Simulation summary

| compound | system | method | average formation energy ΔE_form per adsorbed species at 1.0 adsorbates/nm², with gaseous CH4, NH3 and H2 as references [eV] | average formation energy ΔE_form per adsorbed species at 2.0 adsorbates/nm², with gaseous CH4, NH3 and H2 as references [eV] | average formation energy ΔE_form per adsorbed species at 3.9 adsorbates/nm², with gaseous CH4, NH3 and H2 as references [eV] | average formation energy ΔE_form per adsorbed species at 4.9 adsorbates/nm², with gaseous CH4, NH3 and H2 as references [eV] | average formation energy ΔE_form per adsorbed species at 6.9 adsorbates/nm², with gaseous CH4, NH3 and H2 as references [eV] | average formation energy ΔE_form per adsorbed species at 7.9 adsorbates/nm², with gaseous CH4, NH3 and H2 as references [eV] |
|---|---|---|---|---|---|---|---|---|
| CN-covered Ru(0001) | 1.02 nm² cell | RPBE//rev-vdW-DF2 | 2.30 | 2.31 | 2.36 | 2.47 | 2.64 | 2.75 |